Simulation summary

initially bare Al(111), after adsorbing 29.0 F per nm², reaction HF(g) → F(surface) + 1/2 H2(g), 0.83 nm² cell | RPBE//r²SCAN+rVV10 (remark: r2SCAN+rVV10 missed its lab check; a rebuilt layer, which a real surface needn't reach) | mean reaction energy (from zero up to this coverage): -1.65 eV
monolayer H-terminated Si(111) (one H per top Si atom) after uptake of a further 1.7 H atoms per nm², reaction 1/2 H2(g) → H(surface), 1.15 nm^2 surface supercell | rev-vdW-DF2//r²SCAN+rVV10 (remark: r2SCAN+rVV10 missed its lab check on metals; a rebuilt layer, which a real surface needn't reach) | mean reaction energy (from zero up to this coverage): 0.29 eV
OH-terminated β-Ga$_2$O$_3$(010) (5.8 terminal and 5.8 bridging groups per nm²) after exchange of 0.7 OH groups per nm² for fluorine, reaction OH(surface) + HF(g) → F(surface) + H2O(g), 1.37 nm^2 surface supercell | rev-vdW-DF2//r²SCAN+rVV10 (remark: not checked against measurements) | mean reaction energy (from zero up to this coverage): -0.38 eV
Ir(111) surface carrying 1.3 adsorbed bromine atoms per nm², with no termination before adsorption, reaction Br(g) → Br(surface), 0.76 nm^2 surface supercell | rev-vdW-DF2//r²SCAN+rVV10 (remark: r2SCAN+rVV10 missed its lab check) | mean reaction energy (from zero up to this coverage): -3.05 eV